[DFT (r2SCAN)] Pb2Cd2SnSe5 (R-3m), R-3m order with 0% unlike pairs: mean atomic volume = 26.4 Å³/atom
[DFT (PBEsol)] SnNb2 (I4/mmm, #139): mean atomic volume = 18.7 Å³/atom
[DFT (r2SCAN)] Nb2Ru3IrCo2 (Pmm2), at 10 GPa: mean atomic volume = 13.3 Å³/atom
[DFT (r2SCAN)] Mg2Pb3GeSn2S8 (C2/m, #12): mean atomic volume = 23.2 Å³/atom
[PET-OMat-S (machine-learned potential)] CrMo2W2N5 (P3m1, #156), P3m1 chemical order, 14% hetero-pairs: mean atomic volume = 10.0 Å³/atom
[DFT (PBEsol)] Ti3Sn (Pm-3m): mean atomic volume = 17.4 Å³/atom
[MACE-MPA-0 (machine-learned potential)] BaPb3O4 (Cmmm): mean atomic volume = 19.3 Å³/atom
[PET-OMat-S (machine-learned potential)] PtNb7 (I4/mmm, #139): mean atomic volume = 17.9 Å³/atom
[r2SCAN+rVV10] ZrSnS3Te (P3m1, #156): mean atomic volume = 25.3 Å³/atom
[DFT-LDA] SnHf2S4Se2 (P3m1, #156), +0.75% (0001) biaxial strain: mean atomic volume = 22.3 Å³/atom
[DFT-LDA] TaP (Cmcm, #63), +2% (001) biaxial strain: mean atomic volume = 15.1 Å³/atom
[SOGGA11] Ag5Au3 (P4/mmm): mean atomic volume = 18.0 Å³/atom